Simulation summary

formula  case  theory  remark  result
RuCl2(CO)3 on the (0001) surface of ruthenium precovered with 7.9 oxygen atoms per nm²  1.02 nm² cell  r2SCAN+rVV10//rev-vdW-DF2  the same calculation in rev-vdW-DF2 missed its lab check on clean surfaces  adsorption energy (negative if bound) -3.39 eV
planar-constrained hexagonal h-GaN with 25% of the cations replaced by Zn and 8.33% by Mo  stress-free, one quasi-random Ga32Zn12Mo4N48 cell  r2SCAN+rVV10  -  effective coordination number of Ga 3.6; mean bond length of Ga 1.944 Å; effective coordination number of Mo 3.7; mean bond length of Mo 1.902 Å; effective coordination number of Zn 3.6; mean bond length of Zn 2.017 Å
wurtzite CdSe, space group P6₃mc (No. 186), doped with Br at 1.39% of the Se sites (2.4×10^20 cm^-3)  periodic array of neutral dopants, at the undoped r2SCAN+rVV10 lattice, no spin-orbit coupling  TASK on r2SCAN geometries  not checked against measurements  number of free electrons per dopant 1
gas-phase dissociative electron attachment e⁻ + SnCl2(OEt) → SnCl2 + OEt⁻  -  CCSD(T)//ωB97X-D3(BJ)  not checked against measurements  thermochemical threshold energy at 0 K -0.28 eV
bare rutile SnO2(110)  ordered monolayer of the phosphonic acid C6H6F9O3P (R-PO(OH)2 → RPO3H* + H*, R = 1H,1H,2H,2H-perfluorohexyl, H* on a surface anion), 2.33 molecules per nm², 1 per cell  rev-vdW-DF2  not checked against measurements; sensitive to the slab's thickness; protons moved, so the layer isn't quite the equation's product  reaction energy per molecule (from the uncoated surface and the gas, negative if favourable) -4.16 eV; reaction energy per area (from the uncoated surface and the gas, negative if favourable) -9.7 eV/nm²
gaseous CH2Cl  name: chloromethyl radical  G0W0@ωB97X-D3(BJ)//ωB97X-D3(BJ)  not checked against measurements  binding energy of occupied level 1 (counted from the highest, with levels of like energy grouped) 8.9 eV; binding energy of occupied level 2 (counted from the highest, with levels of like energy grouped) 11.9 eV; binding energy of occupied level 3 (counted from the highest, with levels of like energy grouped) 12.7 eV; binding energy of occupied level 4 (counted from the highest, with levels of like energy grouped) 13.7 eV; binding energy of occupied level 5 (counted from the highest, with levels of like energy grouped) 15.4 eV; binding energy of occupied level 6 (counted from the highest, with levels of like energy grouped) 16.5 eV
the aqueous cleavage of the Si-O bond of Si(OH)2F-OSi(OH)3 (a cluster model of SiO2) by HF  no further explicit waters, etchant at 1 mol/L, associative path  ωB97M-V/SMD//B3LYP-D4  this method missed its lab check  electronic energy of the reactant complex relative to the separated reactants -35.4 kJ/mol; electronic energy of the first transition state relative to the separated reactants (Si-F forms and H transfer) 42.8 kJ/mol; electronic energy of the intermediate relative to the separated reactants (adduct) -47.5 kJ/mol; electronic energy of the second transition state relative to the separated reactants (Si-O breaks and H transfer) 55.0 kJ/mol; electronic energy of the product complex relative to the separated reactants -50.4 kJ/mol
amorphous In-Ga-Zn oxide (In:Ga:Zn = 2:1:3)  14 O atoms (those within 4 Å of the defect) at an O vacancy (charge +2; the missing O was bonded to 2 In and 1 Zn; nearest metals Zn at 2.3 Å, In at 2.3 Å, In at 2.8 Å, In at 3.1 Å and In at 3.2 Å)  r2SCAN  not checked against measurements; a learned potential made the glass; without the cell's charged background, about 0.2 eV higher per unit of positive charge  mean initial-state O 1s binding-energy shift (relative to the same atoms without the defect) 0.04 eV